First-principles data

Crystal & Space group & System & Functional & Density of states within about 0.4 eV of the Fermi level [states/eV per atom] \\
\hline
ZrSc$_{6}$S$_{8}$ & Fm$\bar{3}$m & Se on the S site ($\mathrm{Se_{S}}$) (6-fold site), 1 of 32 replaced & DFT-LDA & 0.523 \\